formula  symmetry  theory  real dielectric function ε_1(633 nm)  imaginary part of the relative permittivity at 633 nm
ScHfPt4Ga2  P-6m2  r2SCAN  3.7  14
Fe4Al3  I4/mmm  r2SCAN  -4.3  18
Sc2Cu2Ga3  Cmcm  r2SCAN  -0.59  21
Ca2Ir4Ge3Sb  P-4m2  r2SCAN  -6.8  16
Sc5Mg2Pd2Ga  P4/mbm  r2SCAN  -3.4  16
RbMg4Mn6O15  Im-3m  r²SCAN+U  2.8  0.80
BaYMn2S5  P4/mmm  r2SCAN  7.5  1.4
Ba2AgZn2  C2/m  r2SCAN  -9.7  9.1